First-principles data

NbIrGa$_{5}$ in P4/mmm, tetragonal was studied in PBEsol+DMFT, where its maximum PM-phase persistent d-shell moment equals 0.235 μ_B, its instantaneous d-shell moment (maximum over sites) equals 1.758 μ_B and its ratio of the quasiparticle effective mass to the band mass equals 1.099.
Ni7Cd in Fm-3m (on the lattice of Ni7Zn) was studied in PBEsol+DMFT, where its maximum PM-phase persistent d-shell moment equals 0.242 μ_B, its instantaneous d-shell moment (maximum over sites) equals 1.023 μ_B and its ratio of the quasiparticle effective mass to the band mass equals 2.066.
Within PBEsol+DMFT, VSCl in C2/m, monoclinic (-1.6% uniaxial strain along [010]) is found to have a maximum PM-phase persistent d-shell moment of 0.686 μ_B, an instantaneous d-shell moment (maximum over sites) of 1.893 μ_B and a ratio of the quasiparticle effective mass to the band mass of 1.871.
AuMnO$_{2}$ in R-3m, rhombohedral was studied in PBEsol+DMFT, where its maximum PM-phase persistent d-shell moment equals 3.922 μ_B and its instantaneous d-shell moment (maximum over sites) equals 3.997 μ_B.